Simulation summary

| formula | case | method | remark | result |
|---|---|---|---|---|
| β-Si3N4(0001) with 6.0 NH2 and 6.0 NH per nm² | band of the bend of CH bonded to two C and Ru (mixed with the C-C stretch of CH bonded to two C and Ru; the 2nd highest in wavenumber of 4 such; one mode per cell) at the reacting site after the step N-H* + Ru(EtCp)(dmpd) → N-Ru(EtCp)* + Hdmpd (dmpd = 2,4-dimethylpentadienyl), 1.5 nm² cell | PBEsol | not checked against measurements; the product may have lower forms; rough, from few k-points | in-plane IR intensity per cell (x + y) 3.8 km/mol |
| α-cristobalite SiO2(101) with 4.9 single silanols per nm² | band of the torsion of OH bonded to Si (one mode per cell) at the reacting site after the step O-Ru(C5H5)* + H2O → O-Ru(OH)* + CpH (earlier: RuCp2 binds at O-H and loses Cp as CpH), 1.6 nm² cell | rev-vdW-DF2 | not checked against measurements; the product may have lower forms | IR intensity per cell with the field normal to the surface 1.9 km/mol |
| amorphous InGaZnO4 with 6.9 OH per nm² | band of the O-H stretch of weakly hydrogen-bonded OH bonded to Ga (one mode per cell) at the reacting site before the step O-H* + TiCl4 → O-TiCl3* + HCl, 1.2 nm² cell | r2SCAN+rVV10 | not checked against measurements; one small patch, and a learned potential made the glass | IR intensity per cell with the field normal to the surface 0.9 km/mol |
| (0001)-oriented α-Al₂O₃ with a hydroxylated surface (15.3 bridging OH sites/nm²) | band of the symmetric Hf-O stretch of O bonded to two Al and Hf (mixed with the skeletal bend at Al bonded to six O; symmetric Al-O stretch of O bonded to two Al and Hf; one mode per cell) at the reacting site after the step O-H* + (O)2HfCl2* → (O)3HfCl* + HCl (earlier: HfCl4 binds at O-H and loses Cl as HCl, then the grafted group loses Cl as HCl to another O-H), simulation cell of 1.4 nm² | PBEsol | not checked against measurements; the product may have lower forms | IR intensity per cell with the field normal to the surface 160 km/mol |
| clean Mo(110) | band of the C-H stretch of CH3 bonded to In and Mo (the higher in wavenumber of 2 such; one mode per cell) at the reacting site after the step InMe3 → InMe2* + Me*, simulation cell of 1.1 nm² | rev-vdW-DF2 | not checked against measurements; the product may have lower forms | IR intensity per cell with the field normal to the surface 5.3 km/mol |
| Ir(111), with a quarter layer of O in fcc hollows (2×2) | band of the bend of CH bonded to two C, Ir and Pt (mixed with the rock of CH2 bonded to C and Ir; the 4th highest in wavenumber of 4 such; 2 modes per cell) at the reacting site after the step Pt(MeCp)Me3 → C9H15Pt* + H* (Pt(MeCp)Me3 dissociates at a C-H bond of the ring's methyl), simulation cell of 1.0 nm² | PBEsol | not checked against measurements; the product may have lower forms | IR intensity per cell with the field normal to the surface 83 km/mol |
| aminated monoclinic HfO2(001), with 3.8 bridging NH2 and 3.8 bridging OH per nm² | band of the bend of OH bonded to two Hf (the lower in wavenumber of 2 such; 3 modes per cell) at the reacting site before the step N-H* + MoO2Cl2 → N-MoO2Cl* + HCl, 1.1 nm² cell | PBEsol | not checked against measurements; rough, from few k-points | in-plane IR intensity per cell (x + y) 280 km/mol |
| clean Ru(0001) | band of the torsion of CH3 bonded to two Ru (one mode per cell) at the reacting site after the step AlMe3 → AlMe2* + Me*, simulation cell of 1.0 nm² | r2SCAN+rVV10 | not checked against measurements; the product may have lower forms | IR intensity per cell with the field normal to the surface 0.1 km/mol |